Within DFT-HSE06, MgScS2(11-20) [R-3m, no. 166] (thickness t = 5.4 Å) (remark: doubtful: it includes the strain energy of another functional's geometry) is found to have a surface energy σ of 1.0 J/m2.

Within DFT-HSE06, Y3C(11-20) [R-3m, no. 166] (thickness t = 5.3 Å) is found to have a D(E) averaged from about 0.2 eV below to about 0.2 eV above E_F of 0.980 states/eV per atom.

A sheet of AlBiSe [P21/m, no. 11] (1-layer) was studied in rVV10, where its calculated min. direct gap equals 0.983 eV.

BaLa2SnO6 [P21/c, no. 14] was studied in DFT-PBEsol, where its hole conductivity effective mass (directional harmonic mean) equals 1.490 m0, its VRH shear modulus G equals 44.27 GPa, its VRH Young's modulus equals 116.1 GPa, its ν_H equals 0.311 and its longitudinal wave speed c_L in a polycrystal equals 4.978 km/s.

Within WC, a sheet of SnInS2Br [P21/m] (2 layers) is found to have a calculated min. direct gap of 1.480 eV.

molybdenum disilicide (MoSi2) [Pnma, no. 62] was studied in optB86b-vdW, where its D(E) averaged from about 0.4 eV below to about 0.4 eV above E_F equals 0.112 states/eV per atom.

Within DFT-HSE06, LiCaAs(001) [Pnma, no. 62] (thickness t = 11.8 Å) is found to have an E_vac − E_VBM of 2.9 eV.

Within DFT-r2SCAN, a neutral Ru vacancy in Ti3MoRuCo [P4mm] (24-atom cell) is found to have a D(E) averaged from about 0.4 eV below to about 0.4 eV above E_F of 0.815 states/eV per atom, a spin polarization near the Fermi level of 7.37 %, a total spin moment per cell of 2.776 μB and a largest on-site spin moment of 1.282 μB.

Within DFT-r2SCAN, the neutral rhodium vacancy (next to 12 Rh) in YRh7 [Fm-3m, no. 225] (32-site supercell) is found to have an average nearest-neighbor outward relaxation at the defect site of 0.007 angstrom and a largest displacement of a host atom of 0.007 angstrom.

NpNi2Ge2(100) [I4/mmm, no. 139] (thickness t = 6.0 Å) was studied in rVV10 (remark: not the ground state), where its D(E) averaged from about 0.2 eV below to about 0.2 eV above E_F equals 1.095 states/eV per atom, its spin polarization near the Fermi level equals 36.25 % and its largest on-site spin moment equals 3.892 μB.

Within DFT-PBEsol, ReW2Ni12 [I4/m] is found to have an isotropic aggregate V_S of 3.053 km/s and a Debye temperature derived from elastic moduli of 454.3 K.

A neutral interstitial oxygen atom in YCuAl2 [C2/m, no. 12] (36-site supercell) was studied in DFT (LDA), where its D(E) averaged from about 0.4 eV below to about 0.4 eV above E_F equals 0.482 states/eV per atom.

The (001) surface of EuMoO4 [I41/a] (5.8 Å film) was studied in DFT-r2SCAN, where its E_vac − E_CBM equals 3.4 eV.

A sheet of MgPSe3 [R-3] (2 layers) was studied in HSE06+D3, where its mean NN distance equals 2.295 angstrom, its thickness d from the bottommost to the topmost atom equals 10.34 angstrom and its mean interlayer d-spacing equals 6.919 angstrom.

Within DFT-PBEsol, Pd2NiTe6(010) [C2/m, no. 12] (thickness t = 8.0 Å) is found to have a work function of 4.7 eV.

Within DFT-r2SCAN, Nb6Mo5Ge(001) [Immm, no. 71] (thickness t = 13.5 Å) is found to have a surface energy σ of 2.9 J/m2.

Within optB86b-vdW, WTiMo2Te8 [P-6m2, no. 187] is found to have a D(E) averaged from about 0.4 eV below to about 0.4 eV above E_F of 0.306 states/eV per atom.

Within rMS-RPBEl, a neutral Ge vacancy in HfFe2Ge [Fm-3m] (32-atom cell) (remark: doubtful: the moment doesn't fit the electron count, so bands are partly filled on this k-mesh) is found to have a total spin moment per cell of 25.79 μB and a largest on-site spin moment of 2.396 μB.

Within DFT-PBEsol, ordered Cd0.2Hg0.8Se0.3S0.1Te0.6 [Pm, no. 6] is found to have a mixing energy relative to CdHg4Se2Te3 and CdHg4S2Te3 in the R3m structure of 0.356 meV atom⁻¹.

Cl substituting for Te in CoTe [P4/nmm] (1 in 16) was studied in PET-OMat-S (machine-learned potential) (remark: doubtful: it includes the strain energy of another functional's geometry), where its energy of substitution equals 0.3 eV.

NaGeP [P63mc, no. 186] was studied in r2SCAN+rVV10, where its electron effective mass m* equals 0.28 m0.

La8Ag2Al(110) [C2/m, no. 12] (thickness t = 9.8 Å) was studied in DFT-PBEsol, where its work function equals 2.8 eV.

Within DFT-HSE06, a boron-on-lithium substitution in ferroelectric lithium niobate (1-in-8 replacement) is found to have a calculated widest gap in the density of states around E_F of 4.292 eV and a calculated HOMO-LUMO gap of 0.000 eV. Measurements on undoped LiNbO3 (R3c) find an optical gap of 3.8 eV (optical absorption).

La4Zn2O [I4/mmm] was studied in DFT-HSE06 (remark: doubtful: it includes the strain energy of another functional's geometry), where its enthalpy of formation equals -1.0 eV/atom.